{"formula": "ZrCuPO5", "sg": "C2/c, No. 15", "xc": "r2SCAN meta-GGA", "remark": "doubtful", "m_h* (harmonic average over directions) [mₑ]": 6.123}
{"formula": "CdIn2CaCl6", "sg": "R3, No. 146", "xc": "AM05", "m_h* (harmonic average over directions) [mₑ]": 2.646}